* silver magnesium aluminum telluride (Ag$_{2}$MgAlTe$_{4}$) (I-4): r2SCAN+rVV10 volume 31.2 Å³ per atom
* cerium technetium nickel silicide (Ce$_{2}$TcNi$_{3}$Si$_{4}$) (P-4m2): r2SCAN volume 15.8 Å³ per atom